Calculated properties

| Crystal | Space group | Case | Theory | Result |
|---|---|---|---|---|
| InSbSiO₆ | P312 | - | HSE06 | formation energy per atom -1.92 eV per atom |
| Mn₂FeC | P2₁/c | (103̄) facet | r2SCAN | specific surface energy 1.84 J m-2 |
| LaLuSc₂Te₆ | Cmc2₁ | - | HSE06 | strongest IR-active phonon frequency from the HSE06 hybrid functional 185 cm-1; band strength A of the most intense infrared absorption with the HSE06 hybrid functional 743 km/mol per formula unit; volume-normalised total infrared band strength at the HSE06 level 10.34 km/mol per Å³; fraction of the total IR intensity in the strongest line (HSE06) 21 %; maximum phonon frequency ω_max at Γ (HSE06, no NAC) 249 cm-1 |
| La₂Ni₂O₇ | Fd3̄m | - | r²SCAN+U | formation energy per atom -2.00 eV per atom |
| CuCdBe2AlTe5 | P1 | - | r²SCAN+rVV10 | theoretical band gap 1.93 eV |
| Se5S | P2/c | (100) surface | r²SCAN+rVV10 | specific surface energy 0.19 J m-2 |
| In₂SnSe₃ | P3̄m1 | - | r²SCAN+rVV10 | K0 58 GPa |
| SrCdSi | F4̄3m | temperature: 300 | Boltzmann equation in PET-MAD, on a structure that the potential relaxed and DFT didn't | MLIP-BTE fraction of phonon thermal conductivity arising from intermode tunneling at room temperature 6.85 %; four-phonon scattering fraction for heat-carrying phonons at room temperature (BTE, MLIP) 22.6 %; mean free path above which phonons carry half of the heat at room temperature (Boltzmann transport, machine-learned potential) 7.4 nm; 300 K lattice thermal conductivity (LTC) along a from the Peierls–Boltzmann equation using a machine-learned potential 1.67 W/(m·K); lattice contribution to the thermal conductivity along b at room temperature (Boltzmann transport, ML interatomic potential) 1.67 W/(m·K); κph ∥ c (300 K, BTE, ML potential) 1.67 W/(m·K) |
| NaHoTe₂ | R3̄m | carriers: electrons | a thermal average over PBEsol's bands (fitted to HSE06's) | electron conductivity mass m*c from the HSE06 band structure 0.443 m₀ |
| RhAl₃ | Cmcm | - | r2SCAN | magnetic moment per atom 0.00 μB per atom |
| MnAlSi | I4mm | - | r2SCAN | phonon thermal conductivity κph in the direction where it is highest, from the Boltzmann equation with r2SCAN at room temperature 37.36 W/(m·K) |
| TlScTe₂ | R3̄m | - | a fit to the RPA's screening (on r²SCAN's bands) | screening parameter 1.18 Å⁻¹ |